## orthorhombic Sn2PdCa (No. 63), relaxed using the r2SCAN functional, a the shortest axis and b the longest
PBEsol + Boltzmann transport with a constant mean free path results
remark: the same calculation in r2SCAN missed its lab check
apparent carrier density from the size of the mean Hall coefficient at 295 K: 3.68 ×10²² cm⁻³
Hall mobility at 295 K per nm of mean free path: 0.999 cm²/(V s)

## Heusler AlTiCu2, relaxed using the r2SCAN functional
PBEsol + Boltzmann transport with a constant mean free path results
remark: the same calculation in r2SCAN missed its lab check
apparent carrier density from the size of the mean Hall coefficient at 295 K: 3.23 ×10²² cm⁻³
Hall mobility at 295 K per nm of mean free path: 1.69 cm²/(V s)

## tetragonal Ta5As4 (No. 87), relaxed using the r2SCAN functional
HSE06 + Boltzmann transport with a constant mean free path results
remark: the same calculation in r2SCAN missed its lab check; so anisotropic that a polycrystal's value can lie far from the mean
apparent carrier density from the size of the mean Hall coefficient at 295 K: 0.679 ×10²² cm⁻³
Hall mobility at 295 K per nm of mean free path: 2.91 cm²/(V s)

## orthorhombic Hf3As2 (No. 62), relaxed using the r2SCAN functional, b the shortest axis and a the longest
PBEsol + Boltzmann transport with a constant mean free path results
remark: the same calculation in r2SCAN missed its lab check
apparent carrier density from the size of the mean Hall coefficient at 295 K: 0.851 ×10²² cm⁻³
Hall mobility at 295 K per nm of mean free path: 2.38 cm²/(V s)

## trigonal In4Li5 (No. 164), relaxed using the r2SCAN functional
r2SCAN+SOC + Boltzmann transport with a constant mean free path results
remark: the same calculation in r2SCAN missed its lab check
apparent carrier density from the size of the mean Hall coefficient at 295 K: 0.809 ×10²² cm⁻³
Hall mobility at 295 K per nm of mean free path: 3.13 cm²/(V s)

## cubic Co2NiS4 (No. 227), relaxed using the r2SCAN functional
LAK + Boltzmann transport with a constant mean free path results
remark: the same calculation in r2SCAN missed its lab check
apparent carrier density from the size of the mean Hall coefficient at 295 K: 1.35 ×10²² cm⁻³
Hall mobility at 295 K per nm of mean free path: 2.28 cm²/(V s)

## hexagonal SnIrLu (No. 189), relaxed using the r2SCAN functional
r2SCAN + Boltzmann transport with a constant mean free path results
remark: this method missed its lab check; so anisotropic that a polycrystal's value can lie far from the mean
apparent carrier density from the size of the mean Hall coefficient at 295 K: 1.47 ×10²² cm⁻³
Hall mobility at 295 K per nm of mean free path: 2.47 cm²/(V s)

## tetragonal Os2LaSi2 (No. 139), relaxed using the r2SCAN functional
r2SCAN + Boltzmann transport with a constant mean free path results
remark: this method missed its lab check; so anisotropic that a polycrystal's value can lie far from the mean
apparent carrier density from the size of the mean Hall coefficient at 295 K: 1.82 ×10²² cm⁻³
Hall mobility at 295 K per nm of mean free path: 2.14 cm²/(V s)

## Y2Cu2In (P4/mbm), r2SCAN structure
PBEsol + Boltzmann transport with a constant mean free path results
remark: the same calculation in r2SCAN missed its lab check
apparent carrier density from the size of the mean Hall coefficient at 295 K: 6.93 ×10²² cm⁻³
Hall mobility at 295 K per nm of mean free path: 0.668 cm²/(V s)

## monoclinic Sn2Hg2Sr (No. 12), relaxed using the r2SCAN functional, b the shortest axis and a the longest
PBEsol + Boltzmann transport with a constant mean free path results
remark: the same calculation in r2SCAN missed its lab check
apparent carrier density from the size of the mean Hall coefficient at 295 K: 1.16 ×10²² cm⁻³
Hall mobility at 295 K per nm of mean free path: 1.41 cm²/(V s)

## Nb3Be2 (P4/mbm), r2SCAN structure
r2SCAN + Boltzmann transport with a constant mean free path results
remark: this method missed its lab check
apparent carrier density from the size of the mean Hall coefficient at 295 K: 2.85 ×10²² cm⁻³
Hall mobility at 295 K per nm of mean free path: 2.33 cm²/(V s)

## trigonal PtTe2 (No. 164), relaxed using the r2SCAN functional
r2SCAN+SOC + Boltzmann transport with a constant mean free path results
remark: the same calculation in r2SCAN missed its lab check; without dispersion, so weakly bound layers or chains may lie too far apart
apparent carrier density from the size of the mean Hall coefficient at 295 K: 0.625 ×10²² cm⁻³
Hall mobility at 295 K per nm of mean free path: 4.17 cm²/(V s)

## 1T-Nb2CS2, relaxed using the r2SCAN functional
PBEsol + Boltzmann transport with a constant mean free path results
remark: the same calculation in r2SCAN missed its lab check; without dispersion, so weakly bound layers or chains may lie too far apart; so anisotropic that a polycrystal's value can lie far from the mean; numerically unsure, as it hardly conducts in one direction
apparent carrier density from the size of the mean Hall coefficient at 295 K: 1.34 ×10²² cm⁻³

## D022 Ni3V, relaxed using the r2SCAN functional
PBEsol + Boltzmann transport with a constant mean free path results
remark: the same calculation in r2SCAN missed its lab check
apparent carrier density from the size of the mean Hall coefficient at 295 K: 14.9 ×10²² cm⁻³
Hall mobility at 295 K per nm of mean free path: 0.358 cm²/(V s)

## ScPdGe (P-62m), r2SCAN structure
r2SCAN+SOC + Boltzmann transport with a constant mean free path results
remark: the same calculation in r2SCAN missed its lab check
apparent carrier density from the size of the mean Hall coefficient at 295 K: 12.6 ×10²² cm⁻³
Hall mobility at 295 K per nm of mean free path: 0.335 cm²/(V s)

## hexagonal InMg3 (No. 194), relaxed using the r2SCAN functional
r2SCAN+SOC + Boltzmann transport with a constant mean free path results
remark: the same calculation in r2SCAN missed its lab check; the mean Hall coefficient's sign depends on the scattering that is assumed
apparent carrier density from the size of the mean Hall coefficient at 295 K: 3.92 ×10²² cm⁻³
Hall mobility at 295 K per nm of mean free path: 1.49 cm²/(V s)

## hexagonal InPtY (No. 189), relaxed using the r2SCAN functional
r2SCAN + Boltzmann transport with a constant mean free path results
remark: this method missed its lab check; so anisotropic that a polycrystal's value can lie far from the mean
apparent carrier density from the size of the mean Hall coefficient at 295 K: 1.27 ×10²² cm⁻³
Hall mobility at 295 K per nm of mean free path: 3.26 cm²/(V s)

## A15 HgZr3, relaxed using the r2SCAN functional
LAK + Boltzmann transport with a constant mean free path results
remark: the same calculation in r2SCAN missed its lab check
apparent carrier density from the size of the mean Hall coefficient at 295 K: 2.23 ×10²² cm⁻³
Hall mobility at 295 K per nm of mean free path: 1.66 cm²/(V s)

## CeMg2Si2-type Pd2BaAs2, relaxed using the r2SCAN functional
PBEsol + Boltzmann transport with a constant mean free path results
remark: the same calculation in r2SCAN missed its lab check
apparent carrier density from the size of the mean Hall coefficient at 295 K: 4.54 ×10²² cm⁻³
Hall mobility at 295 K per nm of mean free path: 0.646 cm²/(V s)

## tetragonal TiSb2 (No. 140), relaxed using the r2SCAN functional
HSE06 + Boltzmann transport with a constant mean free path results
remark: the same calculation in r2SCAN missed its lab check
apparent carrier density from the size of the mean Hall coefficient at 295 K: 0.138 ×10²² cm⁻³
Hall mobility at 295 K per nm of mean free path: 6.41 cm²/(V s)

## tetragonal InRuSc2 (No. 123), relaxed using the r2SCAN functional
HSE06 + Boltzmann transport with a constant mean free path results
remark: the same calculation in r2SCAN missed its lab check
apparent carrier density from the size of the mean Hall coefficient at 295 K: 1.26 ×10²² cm⁻³
Hall mobility at 295 K per nm of mean free path: 2.56 cm²/(V s)

## Ag2Te2O7 (Imma), r2SCAN structure, axes a < c < b
r2SCAN + Boltzmann transport with a constant mean free path results
remark: this method missed its lab check; its Fermi surface is small, so slight doping could change this greatly; it has a gap, or nearly one, in some functional, so may be no metal; so anisotropic that a polycrystal's value can lie far from the mean
apparent carrier density from the size of the mean Hall coefficient at 295 K: 0.0663 ×10²² cm⁻³
Hall mobility at 295 K per nm of mean free path: 3.34 cm²/(V s)

## tetragonal Sn2Ni4Ca (No. 140), relaxed using the r2SCAN functional
PBEsol + Boltzmann transport with a constant mean free path results
remark: the same calculation in r2SCAN missed its lab check; so anisotropic that a polycrystal's value can lie far from the mean
apparent carrier density from the size of the mean Hall coefficient at 295 K: 2.55 ×10²² cm⁻³
Hall mobility at 295 K per nm of mean free path: 1.56 cm²/(V s)

## hexagonal Ni12Y2As7 (No. 174), relaxed using the r2SCAN functional
HSE06 + Boltzmann transport with a constant mean free path results
remark: the same calculation in r2SCAN missed its lab check; so anisotropic that a polycrystal's value can lie far from the mean
apparent carrier density from the size of the mean Hall coefficient at 295 K: 0.937 ×10²² cm⁻³
Hall mobility at 295 K per nm of mean free path: 2.53 cm²/(V s)

## tetragonal Sn7Ir5 (No. 107), relaxed using the r2SCAN functional
PBEsol + Boltzmann transport with a constant mean free path results
remark: the same calculation in r2SCAN missed its lab check
apparent carrier density from the size of the mean Hall coefficient at 295 K: 0.591 ×10²² cm⁻³
Hall mobility at 295 K per nm of mean free path: 4.00 cm²/(V s)

## IrPdB (Fdd2), r2SCAN structure, axes c < a < b
LAK + Boltzmann transport with a constant mean free path results
remark: the same calculation in r2SCAN missed its lab check
apparent carrier density from the size of the mean Hall coefficient at 295 K: 3.98 ×10²² cm⁻³
Hall mobility at 295 K per nm of mean free path: 0.919 cm²/(V s)

## orthorhombic Ni2TaTeSe (No. 62), geometry optimized at the r²SCAN level, axis convention b < a < c
PBEsol + Boltzmann transport with a constant mean free path results
remark: the same calculation in r2SCAN missed its lab check; without dispersion, so weakly bound layers or chains may lie too far apart; so anisotropic that a polycrystal's value can lie far from the mean; numerically unsure, as it hardly conducts in one direction
apparent carrier density from the size of the mean Hall coefficient at 295 K: 1.73 ×10²² cm⁻³

## L12 Ga3Sc, relaxed using the r2SCAN functional
r2SCAN + Boltzmann transport with a constant mean free path results
remark: this method missed its lab check
apparent carrier density from the size of the mean Hall coefficient at 295 K: 3.70 ×10²² cm⁻³
Hall mobility at 295 K per nm of mean free path: 1.83 cm²/(V s)

## La7Ni3 (P63mc), r2SCAN structure
r2SCAN+SOC + Boltzmann transport with a constant mean free path results
remark: the same calculation in r2SCAN missed its lab check
apparent carrier density from the size of the mean Hall coefficient at 295 K: 2.52 ×10²² cm⁻³
Hall mobility at 295 K per nm of mean free path: 0.769 cm²/(V s)

## cubic Cu2LiGe (No. 225), relaxed using the r2SCAN functional
r2SCAN+SOC + Boltzmann transport with a constant mean free path results
remark: the same calculation in r2SCAN missed its lab check
apparent carrier density from the size of the mean Hall coefficient at 295 K: 3.92 ×10²² cm⁻³
Hall mobility at 295 K per nm of mean free path: 1.70 cm²/(V s)

## cubic In2RhLi (No. 225), relaxed using the r2SCAN functional
HSE06 + Boltzmann transport with a constant mean free path results
remark: the same calculation in r2SCAN missed its lab check
apparent carrier density from the size of the mean Hall coefficient at 295 K: 7.86 ×10²² cm⁻³
Hall mobility at 295 K per nm of mean free path: 0.841 cm²/(V s)

## orthorhombic Rh2B (No. 62), geometry optimized at the r²SCAN level, axis convention b < a < c
r2SCAN + Boltzmann transport with a constant mean free path results
remark: this method missed its lab check; the bands' parts of the mean Hall coefficient nearly cancel, so unequal scattering could change even its sign
apparent carrier density from the size of the mean Hall coefficient at 295 K: 16.5 ×10²² cm⁻³
Hall mobility at 295 K per nm of mean free path: 0.304 cm²/(V s)